HSE06+D3(BJ) predicts that a two-dimensional structure of I<sub>2</sub>SSb<sub>2</sub>Se (space group Pm) (thickness of 2 layers) (remark: doubtful) has an ionization energy of 6.02 eV. HISS gives Tl substituting for Si in a sheet of ScSiSe3 (1 in 8) an ionization energy of 6.53 eV.